First-principles data

HSE06 gives ScCu4Cd in F-43m a volume of 14.7 Å³/atom.
HSE06 gives CdGaAlSSe3 in P1 (under biaxial strain of -2% in the (001) plane) a theoretical direct gap Eg,dir of 3.014 eV, a ΔE vs. the undeformed cell of 2.973 meV per atom and an average in-plane stress (tensile positive) of -0.958 GPa.
PBEsol+DMFT predicts that VW in Fd-3m has a theoretical bandgap of 0.00 eV.
OFR2 gives Heusler Co2FeSi a volume of 10.7 Å³/atom.
r²SCAN+rVV10 gives MgGa3O in Pm-3m a volume of 17.2 Å³/atom.
r2SCAN gives Sc2GaAlN4 in P4/mmm a ΔEf of -1.38 eV per atom.
PBEsol gives CaRuIrAs2 in I-4m2 a near-Fermi-level density of states (DOS, window half-width ≈ 0.2 eV) of 0.385 states/eV per atom, a Voigt–Reuss–Hill shear modulus of 34.21 GPa, a modulus of elasticity (Hill average) of 88.58 GPa, an elastic tensor component C11 of 211.0 GPa, an elastic tensor component C12 of 102.0 GPa and an elastic tensor component C13 of 59.48 GPa.
HSE12s predicts that Cs3RbTlBr5 in P1 (remark: doubtful) has a conduction-band effective mass of 0.73 m_0.